Simulation summary

formula, symmetry, system, method, electron-phonon coupling parameter, electronic mean free path at T = 300 K [nm]
HfTaSi, #69, -, r2SCAN, 0.380, 5.460
MnP-type nickel monosilicide, #62, +1.5% isotropic strain within the (001) plane, PBEsol, 0.211, 15.16
Sc2ZrPdCu2Al3, #38, -, r2SCAN, 0.530, 3.044
Ta2TiGeSi5, #5, -, r2SCAN, 0.305, 16.72
W2Ti, #65, -, PBEsol, 0.606, 4.993
Co4HfZrSi4, #65, -, r2SCAN, 0.217, 11.03
NbW2CN2, #8, -, r2SCAN, 0.500, 7.353
Mg2Ag6B, Fm-3m, -, r2SCAN, 0.507, 8.250